Simulation summary

r2SCAN+rVV10 run on In2 S1 (space group P31m, no. 157) finished: one-dimensional r.m.s. amplitude of vibration of indium atoms at 0 K = 0.051 Å, one-dimensional r.m.s. amplitude of vibration of sulfur atoms at 0 K = 0.063 Å
r2SCAN run on As2 Ba2 Mg2 O1 (space group C2/m, no. 12) finished: one-dimensional r.m.s. amplitude of vibration of barium atoms at 0 K = 0.041 Å, one-dimensional r.m.s. amplitude of vibration of magnesium atoms at 0 K = 0.054 Å, one-dimensional r.m.s. amplitude of vibration of arsenic atoms at 0 K = 0.043 Å, one-dimensional r.m.s. amplitude of vibration of oxygen atoms at 0 K = 0.071 Å
r2SCAN run on O6 Sc1 Y3 (space group R-3, no. 148) finished: one-dimensional r.m.s. amplitude of vibration of yttrium atoms at 0 K = 0.034 Å, one-dimensional r.m.s. amplitude of vibration of scandium atoms at 0 K = 0.040 Å, one-dimensional r.m.s. amplitude of vibration of oxygen atoms at 0 K = 0.055 Å
r2SCAN+U run on SrCo2F6 (space group P-31m) finished: one-dimensional r.m.s. amplitude of vibration of strontium atoms at 0 K = 0.042 Å, one-dimensional r.m.s. amplitude of vibration of cobalt atoms at 0 K = 0.044 Å, one-dimensional r.m.s. amplitude of vibration of fluorine atoms at 0 K = 0.068 Å
r2SCAN run on B2 PdIn finished: one-dimensional r.m.s. amplitude of vibration of palladium atoms at 0 K = 0.046 Å, one-dimensional r.m.s. amplitude of vibration of indium atoms at 0 K = 0.039 Å
r2SCAN+rVV10 run on As4 Cd1 In2 Si1 (space group I-42m, no. 121) finished: one-dimensional r.m.s. amplitude of vibration of cadmium atoms at 0 K = 0.046 Å, one-dimensional r.m.s. amplitude of vibration of indium atoms at 0 K = 0.042 Å, one-dimensional r.m.s. amplitude of vibration of silicon atoms at 0 K = 0.049 Å, one-dimensional r.m.s. amplitude of vibration of arsenic atoms at 0 K = 0.042 Å
r2SCAN run on In1 Na5 S4 (space group P21/m, no. 11) finished: one-dimensional r.m.s. amplitude of vibration of sodium atoms at 0 K = 0.076 Å, one-dimensional r.m.s. amplitude of vibration of indium atoms at 0 K = 0.042 Å, one-dimensional r.m.s. amplitude of vibration of sulfur atoms at 0 K = 0.059 Å
r2SCAN+rVV10 run on Rb2 S3 (space group Cmc21, no. 36) finished: one-dimensional r.m.s. amplitude of vibration of rubidium atoms at 0 K = 0.055 Å, one-dimensional r.m.s. amplitude of vibration of sulfur atoms at 0 K = 0.063 Å